Computed values

When Zr2TiSe6 (P-3m1, no. 164) is calculated with MACE-MPA-0 (machine-learned potential), the B0 is 81 GPa.